Calculated properties

orthorhombic Pt2Ni3Fe [Fmmm, #69] by r2SCAN meta-GGA => density of states at the Fermi energy including spin-orbit interaction 1.00 per eV per atom, cohesive energy with SOC 4.85 eV/atom
tetragonal Ga2IrRh4Ni [P4/mmm, #123] by r2SCAN meta-GGA => density of states at the Fermi energy including spin-orbit interaction 0.58 per eV per atom
cubic La4Te3 [I-43d, #220] by r²SCAN+rVV10 => density of states at the Fermi energy including spin-orbit interaction 0.33 per eV per atom
tetragonal Sn4Au3Ba2Sb [P-4m2, #115] by r2SCAN meta-GGA => density of states at the Fermi energy including spin-orbit interaction 0.34 per eV per atom
tetragonal IrCaP [I41md, #109] by r2SCAN meta-GGA => density of states at the Fermi energy including spin-orbit interaction 0.39 per eV per atom, cohesive energy with SOC 5.01 eV/atom
Ir5In6 [Immm] by r2SCAN meta-GGA => density of states at the Fermi energy including spin-orbit interaction 0.34 per eV per atom
rhombohedral Rh9Cr2W [R3m, #160] by r2SCAN meta-GGA => density of states at the Fermi energy including spin-orbit interaction 0.87 per eV per atom, cohesive energy with SOC 5.33 eV/atom
tetragonal Sn2PdRhSr [P4/nmm, #129] by r2SCAN meta-GGA => density of states at the Fermi energy including spin-orbit interaction 0.39 per eV per atom